Simulation summary

## Li1 Nb1 O3 in C2/m, +0.5% strain applied along the [010] axis
GGA-PBEsol results
remark: doubtful
mean electron mass: 4.49 electron masses

## alpha-Bi2SeO5, ε_biax = -4.5% in the (100) plane, all other strains zero
r²SCAN+D4 results
mean electron mass: 0.71 electron masses

## ordered InAg2Cl2.5Br0.5 in P3m1, (10-10) biaxial strain, ε = -1%
GGA-PBE results
mean electron mass: 0.40 electron masses

## GaAlN2 in P3m1, -1.5% biaxial strain in the (11-20) plane
r²SCAN results
mean electron mass: 0.25 electron masses

## ordered CdS0.2Se0.4Te0.4 in Imm2
MS2 results
mean electron mass: 0.09 electron masses

## ordered Sc0.5Al0.5N in P3m1, at the lattice parameters of InAlN2
GGA-PBEsol results
remark: doubtful
mean electron mass: 0.89 electron masses

## SrAl2ZrO6 in I-42m
GGA-PBEsol results
mean electron mass: 1.33 electron masses

## BaPbTi2O6 in P4mm
GGA-PBEsol results
remark: doubtful
mean electron mass: 0.65 electron masses